r²SCAN gives rhombohedral KCd4As3(0001) surface (space group R-3m, rhombohedral) a surface energy per unit area of 0.41 J/m2.
r²SCAN gives the (010) surface of Lu2Se3 (space group Fddd) a surface energy per unit area of 0.51 J/m2.
r²SCAN gives tetragonal Sc3MgAg4(110) surface (space group P4/mmm, tetragonal) a surface energy per unit area of 1.15 J/m2.
r²SCAN gives triclinic Sc(NH3)Cl3(1-10) surface (space group P-1, triclinic) a surface energy per unit area of 0.11 J/m2.
r²SCAN gives tetragonal ordered Cd0.2Zn0.8O(118) surface (space group I-4m2, tetragonal) a surface energy per unit area of 1.20 J/m2.
r2SCAN+rVV10 gives tetragonal AgCuHgSnSe4(123) surface (space group I-4, tetragonal) a surface energy per unit area of 0.52 J/m2.
r²SCAN gives monoclinic MgTeO4(11-1) surface (space group P2/c, monoclinic) a surface energy per unit area of 0.97 J/m2.
r²SCAN predicts that rhombohedral Au2Cd3(11-20) surface (space group R-3m, rhombohedral) has a surface energy per unit area of 0.72 J/m2.